Calculated properties

Within r²SCAN with HSE06 band edges, interstitial Ti in zinc-blende ZnSe [F-43m] (remark: a lower state may be missing; such peaks were too low in GaN) is found to have an emission peak if radiative (hole capture at charge +1) of 1.14 eV.
Cr incorporated on the Ga sublattice in ordered Ga0.125Al0.875N [Cm, no. 8] (chemically ordered alloy) was studied in r²SCAN with HSE06 band edges (remark: such peaks were too low in GaN; this method missed its lab check on levels), where its emission peak if radiative (hole capture at charge 0) equals 2.07 eV.
Be on C's site in 3C-SiC [F-43m] was studied in r²SCAN with HSE06 band edges (remark: an unsure finite-size correction; a charge may not be stable; such peaks were too low in GaN), where its emission peak if radiative (electron capture at charge +3) equals 0.69 eV.
Within r²SCAN+rVV10 with HSE06 band edges, an interstitial Ru atom in alpha-GeTe (remark: a lower state may be missing; a charge may not be stable; such peaks were too low in GaN; this method missed its lab check on levels) is found to have an emission peak if radiative (hole capture at charge -1) of 0.25 eV.
Within r²SCAN with HSE06 band edges, As incorporated on the Dy sublattice in C-type Dy2O3 (at the 8a Wyckoff position with 6 O nearest neighbours, average distance 2.28 Å) (remark: such peaks were too low in GaN) is found to have an emission peak if radiative (hole capture at charge -2) of 2.87 eV.
Within r²SCAN with HSE06 band edges, Cu on Zr's site in ZrO2 [Pca21] (remark: such peaks were too low in GaN; this method missed its lab check on levels) is found to have an emission peak if radiative (electron capture at charge -1) of 2.75 eV.
W on Al's site in YAG (Y3Al5O12) [Ia-3d] (on the 16a site with 6 O neighbours at a mean 1.92 Å) was studied in r²SCAN with HSE06 band edges (remark: such peaks were too low in GaN), where its emission peak if radiative (hole capture at charge +1) equals 2.38 eV.
Within r²SCAN with HSE06 band edges, Cd on Pb's site in PbZrO3 [Pbam] (on the 4h site with 8 O neighbours at a mean 2.73 Å) (remark: may be too deep; such peaks were too low in GaN) is found to have an emission peak if radiative (hole capture at charge -2) of 1.83 eV.
Zr on W's site in WO3 [P21/c] was studied in r²SCAN with HSE06 band edges (remark: such peaks were too low in GaN), where its emission peak if radiative (electron capture at charge -1) equals 0.93 eV.
Within r²SCAN+rVV10 with HSE06 band edges, an interstitial Ru atom in ordered In0.75Al0.25As [P-43m, no. 215] (chemically ordered alloy) (remark: a lower state may be missing; such peaks were too low in GaN) is found to have an emission peak if radiative (electron capture at charge +2) of 0.46 eV.
Ta incorporated on the Ga sublattice in Ga1 P1 was studied in r²SCAN with HSE06 band edges (remark: such peaks were too low in GaN), where its emission peak if radiative (electron capture at charge +1) equals 1.32 eV.
Within r²SCAN+rVV10 with HSE06 band edges, Na on Al's site in AlSb [F-43m] (remark: such peaks were too low in GaN) is found to have an emission peak if radiative (hole capture at charge -2) of 0.72 eV.